crystal	case	method	remark	ΔE_seg from a substitutional site in bulk NiAl (negative = attractive) [eV]
Ni substituting for Al at the Σ3 (112)[1-10] symmetric tilt grain boundary in CsCl-type NiAl	substituting for Al 1.3 Å from the boundary plane, one antisite atom per 0.80 nm²	r²SCAN	not checked against measurements	-0.44